Calculated properties

According to GGA-PBEsol, cubic FeTeTi [F-43m] (compare: mixture) has a PBEsol equilibrium volume of 16.32 Å³/atom and a formation energy calculated with the PBEsol functional of -0.584 eV atom⁻¹. According to a calculation of effective masses (r2SCAN on HSE06's structure, without spin-orbit coupling), InGaO3 [R-3] has a hole effective mass in the lightest direction of 2.10 m_e, a highest hole effective mass in any crystal direction of 3.07 m_e, an energy separation to the next band at the valence band maximum of 0.21 eV, a minimum energy separation to the next conduction band for states near the CBM of 3.90 eV, a minimum splitting between the top two valence bands near the VBM of 0.03 eV and a splitting between the spin-up and spin-down conduction band minima of 0.00 eV.